First-principles data

| formula | symmetry | case | functional | result |
|---|---|---|---|---|
| Ti<sub>2</sub>Si(10-10) surface | #189 | 5.9 Å film | r2SCAN meta-GGA | work function Φ 4.05 eV |
| Zr<sub>5</sub>TiC<sub>6</sub>(100) surface | #12 | 6.9 Å film | PET-OMAD-S (machine-learned potential) | E<sub>surf</sub> 1.73 J m⁻² |